DFT results

- K1 Mo2 O8 Rb3 (P-3m1): HSE06 calculated least direct gap 6.14 eV, calculated band gap with spin-orbit coupling 6.14 eV
- Mg3MnBr8 (R-3m): r²SCAN+U+rVV10 distance to the next valence band of its spin 0.23 eV
- Ir1 Y1 Zn1 (P-62m): r2SCAN volume 19 Å³ per atom
- AgAl5 (P4/mmm): r2SCAN mean Bader charge (Ag) -0.76 e, mean Bader charge (Al) 0.15 e
- Br6 Cu1 Mn1 Rb2 (I4/mmm): r²SCAN+U+rVV10 mean Bader basin volume (Rb) 28.3 Å³, mean Bader basin volume (Cu) 11.9 Å³, mean Bader basin volume (Mn) 11.7 Å³, mean Bader basin volume (Br) 34.5 Å³
- K3SbBr2F6 (C2/m): r²SCAN+SOC valence spin splitting 0.00 meV, valence spin splitting coefficient α 0.00 eV Å, conduction spin splitting 0.00 meV, conduction spin splitting coefficient α 0.00 eV Å
- Cr5O8 (C2/m): r²SCAN+U calculated whole band gap of the insulating spin 3.03 eV
- silver phosphate (Ag3PO4) (C2/c): r2SCAN mean Bader charge (Ag) 0.66 e, mean Bader charge (P) 3.84 e, mean Bader charge (O) -1.46 e
- Cu2 F9 Fe1 K3 (P-3m1): r²SCAN+U net moment 0.2 μB per atom
- Al2 B28 Ga1 (P1): r2SCAN elastic constant (C11) 369 GPa, elastic constant (C12) 80.0 GPa, elastic constant (C13) 87.5 GPa, elastic constant (C22) 378 GPa, elastic constant (C23) 71.3 GPa, elastic constant (C33) 456 GPa
- IrZn (C2/m): r2SCAN elastic constant (C46) 13.9 GPa
- Ag3 In1 Mg2 (C2/c): r2SCAN quadrupole coupling size (In) 54.1 MHz, highest NQR line (In) 8.44 MHz
- Ga3 Ge2 O14 Sb1 Sr3 (P321): r2SCAN electron mass (in the ab plane) 0.40 m_e, electron mass (along c) 0.39 m_e
- Ir1 Na1 O4 Rb3 (C2/c): r2SCAN electrons per atom (filled shells, Rb 4p) 5.9, band centre from the valence band top (filled shells, Rb 4p) -11.12 eV, electrons per atom (filled shells, Ir 5d) 6.7, band centre from the valence band top (filled shells, Ir 5d) -3.72 eV, electrons per atom (filled shells, O 2p) 5.1, band centre from the valence band top (filled shells, O 2p) -2.83 eV
- I4 Sn1 V1 (C2/m): r²SCAN+U+rVV10 electron mass (at 6° from [10−1]) 0.93 m_e, electron mass (along b) 1.8 m_e, electron mass (at 26° from the normal to the ab plane) 2.6 m_e
- Fe6 V5 Zn1 (Immm): r2SCAN elastic constant (C44) 90.0 GPa, elastic constant (C55) 64.7 GPa, elastic constant (C66) 99.7 GPa
- As1 Rh2 Sb1 Ti2 (Pm): r2SCAN nearest neighbours (Ti–Rh) 2.49 Å, nearest neighbours (Rh–As) 2.53 Å, nearest neighbours (Rh–Sb) 2.60 Å
- Ca4AsSe2Cl (I4/mmm): r²SCAN+rVV10 shifted to the HSE06 gap refractive index at long wavelengths 2.33, electronic permittivity 5.42, refractive index at 589 nm 2.55, birefringence at long wavelengths 0.035, birefringence at 589 nm 0.132, onset of direct absorption at 1 per μm 2.28 eV
- ordered RhIn0.25Ga0.75 (I4/mmm): r2SCAN absorption of a small sphere in water (400 to 700 nm) 16 μm²/μm³, absorption of a small sphere in water (700 to 1350 nm) 6.6 μm²/μm³
- HfCo6P4 (P-6m2): r2SCAN volume 11 Å³ per atom
- Li2MgTl (Fm-3m): r2SCAN permittivity at 633 nm (ε1) 4.9, permittivity at 633 nm (ε2) 26
- Ag1 Al1 Cl6 Tl2 (P-3m1): r²SCAN+rVV10 shifted to the HSE06 gap refractive index at 589 nm (across c) 1.95, refractive index at 589 nm (along c) 1.96
- ordered NaI0.8Cl0.2 (I4/mmm): r²SCAN+rVV10 field gradient Vzz (Cl) -0.151 ×10²¹ V/m², field gradient's asymmetry (Cl) 0.00, quadrupole coupling size (Cl) 0.299 MHz, highest NQR line (Cl) 0.149 MHz
- In3 Pt1 Y2 (Pmm2): r2SCAN volume 24 Å³ per atom